Simulation summary

gas-phase ion-pair formation e⁻ + RhCp(NMe3) → Rh(NMe3)⁺ + Cp⁻ + e⁻ / ωB97M-V//ωB97X-D3(BJ) (remark: not checked against measurements; a ground state's spin is unsure) / minimum energy thermochemically required for the reaction at 0 K: 7.23 eV